First-principles data

PrRu₂Si₂ [I4/mmm] was studied in DFT-r2SCAN, where its formation enthalpy equals -0.93 eV per atom. Na2Ca6Mn8Si15H3O42(BO3) [P1] (gap: HSE06, wavelength: 589, thickness: 500) was studied in r²SCAN+U, where its computed Kane parameter E$_p$ for the transition across the lowest direct bandgap equals 0.01 eV. Within r²SCAN+rVV10, Sr$_3$Cd$_2$As$_2$S$_2$ [R-3m] is found to have a shear modulus of elasticity of 34 GPa and a Young's modulus of elasticity of 84 GPa. the CoSi$_2$ (001) surface [P4/mmm] was studied in DFT-r2SCAN, where its work function Φ equals 5.61 eV. Measurements on CoSi2 (Fm-3m) find a work function of 4.62 eV (polycrystal).